Calculated properties

- Rh₃Ca₂P₂ (C2/m): r²SCAN average Bader volume per Ca atom 13.2 Å³, average Bader volume per Rh atom 20.0 Å³, average Bader volume per P atom 18.0 Å³
- YScGe2 (Pmc21): r²SCAN partial DOS of Y 4d states at E_F per eV and Y atom 0.56, partial DOS of Sc 3d states at E_F per eV and Sc atom 0.73, partial DOS of Ge 4s states at E_F per eV and Ge atom 0.011, partial DOS of Ge 4p states at E_F per eV and Ge atom 0.16
- Ga₂Ta₃Hf (Fmm2): r²SCAN volume per atom 17.3 Å³ per atom
- In₂Sr₂BaAs₄ (C2/m): r²SCAN+rVV10 calculated derivative of the smallest direct gap with respect to ln V 1.83 eV, bulk modulus B 40.4 GPa